Simulation summary

BiK₃Te₃ in P2₁3 by r²SCAN+rVV10 -> B_0 13 GPa
Ga₄GeRu₂Zn in P4₂/m, temperature: 300 by derived from AMSET without the carriers' screening of phonons (r²SCAN's bands fitted to HSE06's, with spin-orbit coupling), and from the phonons' Boltzmann equation (r²SCAN) -> dimensionless figure of merit at 600 K, optimized over hole concentration, with the phonon thermal conductivity scaled from 300 K 0.7
K₂PdPt₃S₆ in R3̄m by Meep, on r²SCAN with the gap of HSE06 -> 193 nm extinction ratio as a wire-grid polarizer 31.7 dB, transmission of the wire grid at 193 nm 30 %
AgGaGeSiAs4 in I-4 by r2SCAN -> shear modulus μ 38 GPa, Young's modulus of elasticity 96 GPa